We ran r2SCAN meta-GGA on palladium replacing indium (Pd_In) in CuAl2-type AgIn2 (site fraction 1/16) and found that its average DOS within approximately ±0.4 eV of the Fermi level is 0.369 states/eV per atom.

We ran r2SCAN meta-GGA on Sb substituting for Nb in Zr3NbC2N2 (space group P-6m2) (1 in 4) and found that its average DOS within approximately ±0.4 eV of the Fermi level is 0.317 states/eV per atom.

We ran r2SCAN meta-GGA on sulfur replacing nitrogen (S_N) (next to 4 Hf and 2 Zr) in HfZr3TiN5 (space group I4mm) (site fraction 1/25) and found that its average DOS within approximately ±0.4 eV of the Fermi level is 0.368 states/eV per atom.

We ran GGA-PBEsol on a neutral silicon monovacancy (V_Si) in Hf3SiC (space group Cmcm) (periodic cell with 30 atoms) and found that its average DOS within approximately ±0.4 eV of the Fermi level is 0.595 states/eV per atom.

We ran AM05 on cobalt replacing manganese (Co_Mn) in MnB (space group Cmcm) (site fraction 1/12) and found that its average DOS within approximately ±0.4 eV of the Fermi level is 0.685 states/eV per atom, its degree of spin polarisation around E_F is 14.69 %, its net magnetic moment of the simulation cell (spin only) is 19.27 μB and its largest on-site spin moment is 1.731 μB.

When aluminum replacing silicon (Al_Si) (site 5 of 5) in Sn5Ge2Si5 (space group P3m1) (site fraction 1/15) is calculated with r2SCAN meta-GGA, the average DOS within approximately ±0.4 eV of the Fermi level is 0.088 states/eV per atom.

When a neutral Zr interstitial in Hf2ZrN (space group Pnna) (32-atom cell) is calculated with HSE06 hybrid DFT, the average DOS within approximately ±0.4 eV of the Fermi level is 0.404 states/eV per atom.

When a neutral iron antisite on the magnesium site (Fe_Mg) in MgLa2FeO6 (space group R-3) (periodic cell with 40 atoms) is calculated with HSE06 hybrid DFT (remark: doubtful: the run may have ended in a false, metastable or unconverged electronic or spin state), the average DOS within approximately ±0.4 eV of the Fermi level is 0.001 states/eV per atom, the net magnetic moment of the simulation cell (spin only) is 12 μB and the largest on-site spin moment is 4.043 μB.

When Ta3B2 (space group P4/mbm) is calculated with r2SCAN+SOC, the average DOS within approximately ±0.4 eV of the Fermi level is 0.277 states/eV per atom.

We ran optB86b-vdW on a neutral tantalum monovacancy (V_Ta) in TaWMo3N5 (space group P3m1) (periodic cell with 40 atoms) and found that its average DOS within approximately ±0.4 eV of the Fermi level is 0.476 states/eV per atom.

We ran OFR2 on copper replacing nickel (Cu_Ni) (next to 12 Ni) in CoNi7 (space group Fm-3m) (site fraction 1/28) and found that its average DOS within approximately ±0.4 eV of the Fermi level is 1.306 states/eV per atom, its degree of spin polarisation around E_F is -72.15 %, its net magnetic moment of the simulation cell (spin only) is 24.35 μB and its largest on-site spin moment is 1.773 μB.

When tin replacing magnesium (Sn_Mg) (next to 3 Ga, 2 Mg and 3 Zn) in Mg10Zn3Ga3 (space group P-62m) (site fraction 1/20) is calculated with GGA-PBEsol (remark: doubtful), the average DOS within approximately ±0.4 eV of the Fermi level is 0.342 states/eV per atom.

When manganese replacing iron (Mn_Fe) in Ba3NbFe2O9 (space group P-3m1) (site fraction 1/4) is calculated with HSE06 hybrid DFT, the average DOS within approximately ±0.4 eV of the Fermi level is 0.053 states/eV per atom, the degree of spin polarisation around E_F is 99.99 %, the net magnetic moment of the simulation cell (spin only) is 17 μB and the largest on-site spin moment is 4.136 μB.

When Zr3IrNi2Zn3 (space group P-62m) is calculated with r2SCAN meta-GGA, the average DOS within approximately ±0.4 eV of the Fermi level is 0.673 states/eV per atom.

When NbMo3S8 (space group Cm) is calculated with mBEEF, the average DOS within approximately ±0.4 eV of the Fermi level is 0.280 states/eV per atom.

When Zr2Ta3Ir (space group P63/mmc) is calculated with HSE06 hybrid DFT, the average DOS within approximately ±0.4 eV of the Fermi level is 0.476 states/eV per atom.

We ran r2SCAN+D3(BJ)-ATM on Mo2PtAl9 (space group R3) and found that its average DOS within approximately ±0.4 eV of the Fermi level is 0.369 states/eV per atom.

When aluminum replacing tin (Al_Sn) (site 2 of 3) in AuCu2Sn3 (space group P-3m1) (site fraction 1/18) is calculated with SG4, the average DOS within approximately ±0.4 eV of the Fermi level is 0.333 states/eV per atom.

When a neutral iridium monovacancy (V_Ir) (4-fold site) in Mg2Ir5CoB2 (space group P4/mbm) (periodic cell with 40 atoms) is calculated with r2SCAN meta-GGA, the average DOS within approximately ±0.4 eV of the Fermi level is 0.389 states/eV per atom, the degree of spin polarisation around E_F is -18.70 %, the net magnetic moment of the simulation cell (spin only) is 10.3 μB and the largest on-site spin moment is 2.188 μB.

We ran r2SCAN meta-GGA on phosphorus replacing selenium (P_Se) in Np3Se4 (space group I-43d) (x_P = 12.5%) and found that its average DOS within approximately ±0.4 eV of the Fermi level is 0.465 states/eV per atom, its degree of spin polarisation around E_F is 70.29 %, its net magnetic moment of the simulation cell (spin only) is 24.96 μB and its largest on-site spin moment is 4.007 μB.

We ran MS2 on Ta4Cr7Mo (space group C2221) (intermediate pair configuration) and found that its average DOS within approximately ±0.4 eV of the Fermi level is 0.961 states/eV per atom.

We ran r2SCAN+rVV10 on Ag substituting for Pd in MnFe5PtPd (space group Amm2) (1 in 4) and found that its average DOS within approximately ±0.4 eV of the Fermi level is 0.630 states/eV per atom, its degree of spin polarisation around E_F is -54.58 %, its net magnetic moment of the simulation cell (spin only) is 76.44 μB and its largest on-site spin moment is 3.823 μB.

When La2PtPdP2 (space group P-6m2) is calculated with rev-vdW-DF2, the average DOS within approximately ±0.4 eV of the Fermi level is 0.382 states/eV per atom.

We ran HSE06 hybrid DFT on a neutral iridium monovacancy (V_Ir) (10-fold site) in TiIrGe (space group P-62c) (periodic cell with 36 atoms) and found that its average DOS within approximately ±0.4 eV of the Fermi level is 0.246 states/eV per atom.

When Zn substituting for Fe in L10 FePt (space group P4/mmm) (25% Zn) is calculated with rSCAN, the average DOS within approximately ±0.4 eV of the Fermi level is 0.605 states/eV per atom, the degree of spin polarisation around E_F is -59.71 %, the net magnetic moment of the simulation cell (spin only) is 11.07 μB and the largest on-site spin moment is 3.311 μB.

When V7Co (space group Im-3m) is calculated with HSE06 hybrid DFT, the average DOS within approximately ±0.4 eV of the Fermi level is 0.914 states/eV per atom.

We ran optB88-vdW on zirconium replacing lutetium (Zr_Lu) in LuCuIn (space group P31m) (site fraction 1/9) and found that its average DOS within approximately ±0.4 eV of the Fermi level is 0.432 states/eV per atom.

We ran optB88-vdW on ZrMnPt2 (space group P4/mmm) and found that its average DOS within approximately ±0.4 eV of the Fermi level is 0.590 states/eV per atom, its degree of spin polarisation around E_F is -78.79 % and its largest on-site spin moment is 2.986 μB.

We ran r2SCAN+rVV10 on Co9AgCu2 (space group C2/m) and found that its average DOS within approximately ±0.4 eV of the Fermi level is 0.788 states/eV per atom, its degree of spin polarisation around E_F is -66.40 % and its largest on-site spin moment is 2.014 μB.

When a neutral oxygen interstitial (O_i) in Sc6Ag5Cu (space group Immm) (periodic cell with 24 atoms) is calculated with N12, the average DOS within approximately ±0.4 eV of the Fermi level is 0.903 states/eV per atom.

When W4ZrTiMo2S16 (space group Amm2) is calculated with DFT-LDA, the average DOS within approximately ±0.4 eV of the Fermi level is 0.286 states/eV per atom.

We ran r2SCAN+rVV10+SOC on nickel replacing platinum (Ni_Pt) (next to 4 Mo and 8 Pt) in MoPt3 (space group Pmmm) (x_Ni = 4.17%) and found that its average DOS within approximately ±0.4 eV of the Fermi level is 0.777 states/eV per atom.